DFT results

At the r2SCAN level, SrCoRuSi2 in No. 119 shows an electric field gradient (EFG) Vzz at silicon nuclei of 3.67 ×10²¹ V/m² and a ηQ(Si) of 0.58.
At the r2SCAN level, RuPd2In3 in P4/mmm shows an electric field gradient (EFG) Vzz at ruthenium nuclei of 2.73 ×10²¹ V/m², a ηQ(Ru) of 0.00, a magnitude of the Ru quadrupole coupling constant of 30.4 MHz, a highest pure quadrupole resonance frequency of ruthenium of 9.11 MHz, an electric field gradient (EFG) Vzz at palladium nuclei of -1.25 ×10²¹ V/m² and a ηQ(Pd) of 0.00.
According to r2SCAN, Ca2MgPd4Ge3 in No. 115 has an electric field gradient (EFG) Vzz at calcium nuclei of 0.90 ×10²¹ V/m², a ηQ(Ca) of 0.35, a magnitude of the Ca quadrupole coupling constant of 0.888 MHz, a highest pure quadrupole resonance frequency of calcium of 0.188 MHz, an electric field gradient (EFG) Vzz at magnesium nuclei of 0.33 ×10²¹ V/m² and a ηQ(Mg) of 0.00.
At the r2SCAN+rVV10 level, C8H7NO3 in No. 7 shows an electric field gradient (EFG) Vzz at nitrogen nuclei of -5.91 ×10²¹ V/m², a ηQ(N) of 0.46, a magnitude of the N quadrupole coupling constant of 2.92 MHz and a highest pure quadrupole resonance frequency of nitrogen of 2.52 MHz.
At the r2SCAN+U level, CdMoO2(PO4) in P21/c shows an electric field gradient (EFG) Vzz at phosphorus nuclei of 1.55 ×10²¹ V/m² and a ηQ(P) of 0.57.
At the r2SCAN level, Ca12Ag6In in Im-3 shows an electric field gradient (EFG) Vzz at calcium nuclei of 1.24 ×10²¹ V/m², a ηQ(Ca) of 0.63, a magnitude of the Ca quadrupole coupling constant of 1.23 MHz, a highest pure quadrupole resonance frequency of calcium of 0.251 MHz, an electric field gradient (EFG) Vzz at silver nuclei of 7.31 ×10²¹ V/m² and a ηQ(Ag) of 0.36.
At the r2SCAN+U level, NiHfAsO6 in P42nm shows an electric field gradient (EFG) Vzz at nickel nuclei of 6.42 ×10²¹ V/m², a ηQ(Ni) of 0.71, a magnitude of the Ni quadrupole coupling constant of 25.1 MHz, a highest pure quadrupole resonance frequency of nickel of 13.6 MHz, an electric field gradient (EFG) Vzz at hafnium nuclei of -17.3 ×10²¹ V/m² and a ηQ(Hf) of 0.12.
At the r2SCAN level, La4IrGe in No. 11 shows an electric field gradient (EFG) Vzz at germanium nuclei of -4.85 ×10²¹ V/m², a ηQ(Ge) of 0.15, a magnitude of the Ge quadrupole coupling constant of 23.0 MHz and a highest pure quadrupole resonance frequency of germanium of 3.82 MHz.
At the r2SCAN level, MnNi5Rh2 in Pbam shows an electric field gradient (EFG) Vzz at manganese nuclei of 1.01 ×10²¹ V/m², a ηQ(Mn) of 0.56, a magnitude of the Mn quadrupole coupling constant of 8.08 MHz, a highest pure quadrupole resonance frequency of manganese of 2.30 MHz, an electric field gradient (EFG) Vzz at rhodium nuclei of -1.46 ×10²¹ V/m² and a ηQ(Rh) of 0.41.
At the r2SCAN+rVV10 level, K2TlInCl4 in No. 10 shows an electric field gradient (EFG) Vzz at thallium nuclei of -1.57 ×10²¹ V/m², a ηQ(Tl) of 0.03, an electric field gradient (EFG) Vzz at indium nuclei of -0.60 ×10²¹ V/m², a ηQ(In) of 0.00, a magnitude of the In quadrupole coupling constant of 11.1 MHz and a highest pure quadrupole resonance frequency of indium of 1.86 MHz.
At the r2SCAN+rVV10 level, RbAgI3 in No. 36 shows an electric field gradient (EFG) Vzz at rubidium nuclei of -2.45 ×10²¹ V/m², a ηQ(Rb) of 0.19, a magnitude of the Rb quadrupole coupling constant of 7.92 MHz, a highest pure quadrupole resonance frequency of rubidium of 3.98 MHz, an electric field gradient (EFG) Vzz at silver nuclei of 7.97 ×10²¹ V/m² and a ηQ(Ag) of 0.52.
According to r2SCAN, EuRhF6 in P-1 has an electric field gradient (EFG) Vzz at rhodium nuclei of 1.49 ×10²¹ V/m² and a ηQ(Rh) of 0.63.
According to r2SCAN+rVV10, BaGdAgSe2S in No. 63 has an electric field gradient (EFG) Vzz at silver nuclei of -1.26 ×10²¹ V/m², a ηQ(Ag) of 0.43, an electric field gradient (EFG) Vzz at barium nuclei of -0.52 ×10²¹ V/m², a ηQ(Ba) of 0.49, a magnitude of the Ba quadrupole coupling constant of 2.98 MHz and a highest pure quadrupole resonance frequency of barium of 1.55 MHz.
At the r2SCAN+rVV10 level, C6H12N2O5S in No. 2 shows an electric field gradient (EFG) Vzz at sulfur nuclei of 0.89 ×10²¹ V/m², a ηQ(S) of 0.62, a magnitude of the S quadrupole coupling constant of 1.49 MHz and a highest pure quadrupole resonance frequency of sulfur of 0.791 MHz.
At the r2SCAN level, Pb2MgUO6 in P21/c shows an electric field gradient (EFG) Vzz at uranium nuclei of -21.1 ×10²¹ V/m² and a ηQ(U) of 0.07.
According to r2SCAN, YPd6In5 in No. 65 has an electric field gradient (EFG) Vzz at yttrium nuclei of 1.51 ×10²¹ V/m² and a ηQ(Y) of 0.80.
At the r2SCAN+U+rVV10 level, C4H17MnN3O10S in P-1 shows an electric field gradient (EFG) Vzz at sulfur nuclei of 0.87 ×10²¹ V/m², a ηQ(S) of 0.54, a magnitude of the S quadrupole coupling constant of 1.47 MHz and a highest pure quadrupole resonance frequency of sulfur of 0.769 MHz.
At the r2SCAN level, Zr3Pd2PtIn3 in No. 189 shows an electric field gradient (EFG) Vzz at zirconium nuclei of 1.64 ×10²¹ V/m², a ηQ(Zr) of 0.46, a magnitude of the Zr quadrupole coupling constant of 6.96 MHz, a highest pure quadrupole resonance frequency of zirconium of 2.01 MHz, an electric field gradient (EFG) Vzz at palladium nuclei of 9.00 ×10²¹ V/m² and a ηQ(Pd) of 0.00.
According to r2SCAN+rVV10, Bi5Al3Br12 in No. 167 has an electric field gradient (EFG) Vzz at aluminum nuclei of 0.88 ×10²¹ V/m², a ηQ(Al) of 0.50, a magnitude of the Al quadrupole coupling constant of 3.12 MHz and a highest pure quadrupole resonance frequency of aluminum of 0.897 MHz.
At the r2SCAN+U level, AgCrMo2O8 in No. 164 shows an electric field gradient (EFG) Vzz at silver nuclei of -6.59 ×10²¹ V/m², a ηQ(Ag) of 0.00, an electric field gradient (EFG) Vzz at chromium nuclei of -0.23 ×10²¹ V/m², a ηQ(Cr) of 0.24, a magnitude of the Cr quadrupole coupling constant of 0.841 MHz and a highest pure quadrupole resonance frequency of chromium of 0.424 MHz.
According to r2SCAN, Mg8Ir4B in Fd-3m has an electric field gradient (EFG) Vzz at boron nuclei of 0.00 ×10²¹ V/m².
According to r2SCAN, FeCo3Al2 in P4/mmm has an electric field gradient (EFG) Vzz at iron nuclei of 0.98 ×10²¹ V/m², a ηQ(Fe) of 0.00, an electric field gradient (EFG) Vzz at aluminum nuclei of -0.12 ×10²¹ V/m², a ηQ(Al) of 0.00, a magnitude of the Al quadrupole coupling constant of 0.430 MHz and a highest pure quadrupole resonance frequency of aluminum of 0.129 MHz.
According to r2SCAN, Rb2RuO2F4 in No. 12 has an electric field gradient (EFG) Vzz at fluorine nuclei of 15.9 ×10²¹ V/m² and a ηQ(F) of 0.12.
At the r2SCAN+rVV10 level, Ba4NiRh2Zn in No. 187 shows an electric field gradient (EFG) Vzz at nickel nuclei of -4.77 ×10²¹ V/m², a ηQ(Ni) of 0.00, a magnitude of the Ni quadrupole coupling constant of 18.7 MHz, a highest pure quadrupole resonance frequency of nickel of 9.34 MHz, an electric field gradient (EFG) Vzz at zinc nuclei of 8.27 ×10²¹ V/m² and a ηQ(Zn) of 0.00.
At the r2SCAN+rVV10 level, CrSbS2 in No. 7 shows an electric field gradient (EFG) Vzz at chromium nuclei of -0.77 ×10²¹ V/m², a ηQ(Cr) of 0.55, a magnitude of the Cr quadrupole coupling constant of 2.80 MHz, a highest pure quadrupole resonance frequency of chromium of 1.47 MHz, an electric field gradient (EFG) Vzz at antimony nuclei of 34.3 ×10²¹ V/m² and a ηQ(Sb) of 0.11.
At the r2SCAN level, Li2Ti2O5 in No. 12 shows an electric field gradient (EFG) Vzz at lithium nuclei of -0.136 ×10²¹ V/m², a ηQ(Li) of 0.91, a magnitude of the Li quadrupole coupling constant of 0.131 MHz, a highest pure quadrupole resonance frequency of lithium of 0.074 MHz, an electric field gradient (EFG) Vzz at titanium nuclei of -2.83 ×10²¹ V/m² and a ηQ(Ti) of 0.98.
At the r2SCAN+rVV10 level, LiInTeSe in No. 24 shows an electric field gradient (EFG) Vzz at lithium nuclei of -0.075 ×10²¹ V/m², a ηQ(Li) of 0.06, a magnitude of the Li quadrupole coupling constant of 0.073 MHz, a highest pure quadrupole resonance frequency of lithium of 0.036 MHz, an electric field gradient (EFG) Vzz at indium nuclei of -2.00 ×10²¹ V/m² and a ηQ(In) of 0.29.
At the r2SCAN level, Pd8Sb in I4/mmm shows an electric field gradient (EFG) Vzz at antimony nuclei of 2.36 ×10²¹ V/m², a ηQ(Sb) of 0.00, a magnitude of the Sb quadrupole coupling constant of 31.0 MHz and a highest pure quadrupole resonance frequency of antimony of 9.29 MHz.
According to r2SCAN, UNi2Si2 in No. 139 has an electric field gradient (EFG) Vzz at nickel nuclei of 0.67 ×10²¹ V/m², a ηQ(Ni) of 0.00, a magnitude of the Ni quadrupole coupling constant of 2.62 MHz, a highest pure quadrupole resonance frequency of nickel of 1.31 MHz, an electric field gradient (EFG) Vzz at silicon nuclei of 2.39 ×10²¹ V/m² and a ηQ(Si) of 0.00.
According to r2SCAN, AgAu4 in No. 71 has an electric field gradient (EFG) Vzz at silver nuclei of 2.58 ×10²¹ V/m² and a ηQ(Ag) of 0.41.
According to r2SCAN, Ti4Ru7Sb6 in No. 229 has an electric field gradient (EFG) Vzz at titanium nuclei of 9.30 ×10²¹ V/m², a ηQ(Ti) of 0.00, a magnitude of the Ti quadrupole coupling constant of 55.6 MHz, a highest pure quadrupole resonance frequency of titanium of 11.9 MHz, an electric field gradient (EFG) Vzz at antimony nuclei of -0.20 ×10²¹ V/m² and a ηQ(Sb) of 0.00.
At the r2SCAN+rVV10 level, Ag2CdSnSeS3 in Cm shows an electric field gradient (EFG) Vzz at silver nuclei of -4.45 ×10²¹ V/m², a ηQ(Ag) of 0.96, an electric field gradient (EFG) Vzz at cadmium nuclei of 3.89 ×10²¹ V/m², a ηQ(Cd) of 0.26, an electric field gradient (EFG) Vzz at tin nuclei of -0.69 ×10²¹ V/m² and a ηQ(Sn) of 0.39.